Task: estimate the r²SCAN result for In3PbRb3O8 (R-3m, No. 166).
Answer: electron density of states mass 0.39 m_e, effective density of conduction states at 300 K 6.1e+18 per cm³, distance to the next conduction band 2.54 eV, hole mass 4.4 m_e, hole density of states mass 7.7 m_e and effective density of valence states at 300 K 5.4e+20 per cm³

Q: What does r2SCAN+rVV10 give for C14H18Br2I2N2 (P-1)?
A: The electron density of states mass is 18 m_e, the effective density of conduction states at 300 K is 1.9e+21 per cm³, the distance to the next conduction band is 0.40 eV, the hole mass is 9.0 m_e, the hole density of states mass is 9.4 m_e and the effective density of valence states at 300 K is 7.2e+20 per cm³.

Q: What does r2SCAN+rVV10 give for C8H11Cl2O2PPd (P-1, No. 2)?
A: The electron density of states mass is 13 m_e, the effective density of conduction states at 300 K is 1.2e+21 per cm³, the distance to the next conduction band is 0.14 eV, the hole density of states mass is 27 m_e, the effective density of valence states at 300 K is 3.6e+21 per cm³ and the distance to the next valence band is 0.01 eV.

Task: estimate the r²SCAN result for Pb2ZnCdCs4 (C2/m, No. 12).
Answer: electron density of states mass 0.59 m_e, effective density of conduction states at 300 K 1.1e+19 per cm³, distance to the next conduction band 0.00 eV, hole mass 1.4 m_e, hole density of states mass 1.4 m_e and effective density of valence states at 300 K 4.3e+19 per cm³

Task: estimate the r²SCAN result for Al5P3S3 (Pmm2).
Answer: electron density of states mass 0.58 m_e, effective density of conduction states at 300 K 1.1e+19 per cm³, distance to the next conduction band 0.07 eV, hole mass 1.5 m_e, hole density of states mass 3.8 m_e and effective density of valence states at 300 K 1.8e+20 per cm³

Q: What does r2SCAN+U+rVV10 give for Cs2CaCrI6 (C2/m)?
A: The electron density of states mass is 5.2 m_e, the effective density of conduction states at 300 K is 2.9e+20 per cm³, the distance to the next conduction band of its spin is 2.03 eV, the hole mass is 3.8 m_e, the hole density of states mass is 4.1 m_e and the effective density of valence states at 300 K is 2.1e+20 per cm³.

Task: estimate the r²SCAN result for NpCrTl2O8 (Cmmm, No. 65).
Answer: electron density of states mass 13 m_e, effective density of conduction states at 300 K 1.2e+21 per cm³, distance to the next conduction band of its spin 0.31 eV, hole mass 3.3 m_e, hole density of states mass 3.1 m_e and effective density of valence states at 300 K 1.4e+20 per cm³

Q: What does r²SCAN give for AgMg3C4O12 (C2, No. 5)?
A: The electron density of states mass is 6.7 m_e, the effective density of conduction states at 300 K is 4.3e+20 per cm³, the distance to the next conduction band of its spin is 4.72 eV, the hole mass is 16 m_e, the hole density of states mass is 17 m_e and the effective density of valence states at 300 K is 1.7e+21 per cm³.

Task: estimate the r2SCAN+rVV10 result for GaBa2SbS5 (Cmc21, No. 36).
Answer: electron density of states mass 0.52 m_e, effective density of conduction states at 300 K 9.4e+18 per cm³, distance to the next conduction band 0.26 eV, hole mass 1.1 m_e, hole density of states mass 2.3 m_e and effective density of valence states at 300 K 8.6e+19 per cm³

Q: What does r²SCAN give for SnBiSbO6 (P312, No. 149)?
A: The electron density of states mass is 0.48 m_e, the effective density of conduction states at 300 K is 8.3e+18 per cm³, the distance to the next conduction band is 1.97 eV, the hole mass is 0.69 m_e, the hole density of states mass is 1.1 m_e and the effective density of valence states at 300 K is 2.8e+19 per cm³.

Q: What does r²SCAN give for AgNa2AsO4 (Pmn21, No. 31)?
A: The electron density of states mass is 0.41 m_e, the effective density of conduction states at 300 K is 6.7e+18 per cm³, the distance to the next conduction band is 2.53 eV, the hole mass is 4.7 m_e, the hole density of states mass is 9.9 m_e and the effective density of valence states at 300 K is 7.8e+20 per cm³.

Task: estimate the r²SCAN result for Sc3C2Br (P63/mmc).
Answer: electron density of states mass 1.6 m_e, effective density of conduction states at 300 K 5.2e+19 per cm³, distance to the next conduction band 0.00 eV, hole mass 1.2 m_e, hole density of states mass 3.8 m_e and effective density of valence states at 300 K 1.9e+20 per cm³

Q: What does r2SCAN+U give for CoMgF6 (P-31c, No. 163)?
A: The electron density of states mass is 15 m_e, the effective density of conduction states at 300 K is 1.5e+21 per cm³, the distance to the next conduction band of its spin is 0.00 eV, the hole mass is 5.0 m_e, the hole density of states mass is 8.5 m_e and the effective density of valence states at 300 K is 6.2e+20 per cm³.

Task: estimate the r²SCAN result for GaBF4 (Pnma).
Answer: electron density of states mass 1.5 m_e, effective density of conduction states at 300 K 4.4e+19 per cm³, distance to the next conduction band 0.00 eV, hole mass 6.2 m_e, hole density of states mass 12 m_e and effective density of valence states at 300 K 9.9e+20 per cm³

Q: What does r²SCAN give for CrAgBaSe3 (P21/m, No. 11)?
A: The electron density of states mass is 3.0 m_e, the effective density of conduction states at 300 K is 1.3e+20 per cm³, the distance to the next conduction band of its spin is 0.04 eV, the hole mass is 0.73 m_e, the hole density of states mass is 1.1 m_e and the effective density of valence states at 300 K is 3e+19 per cm³.

Task: estimate the r2SCAN+U result for UCoBa2O6 (Fm-3m, No. 225).
Answer: electron density of states mass 38 m_e, effective density of conduction states at 300 K 5.9e+21 per cm³, distance to the next conduction band of its spin 0.05 eV, hole mass 1.6 m_e, hole density of states mass 2.2 m_e and effective density of valence states at 300 K 8.2e+19 per cm³